[DFT (PBEsol)] GeSb2S4 (R-3m): ΔE_f = -0.1 eV atom⁻¹
[DFT (PBE)] RuCuAl₄ (P4/mmm, tetragonal) (remark: doubtful: it includes the strain energy of another functional's geometry): ΔE_f = -0.3 eV atom⁻¹
[DFT (PBEsol)] ScY2AlN4 (P-42m) (remark: doubtful: it includes the strain energy of another functional's geometry): ΔE_f = -1.5 eV atom⁻¹
[PBE+D3(BJ)] TaSnSe₄ (P-3m1, trigonal): ΔE_f = -0.5 eV atom⁻¹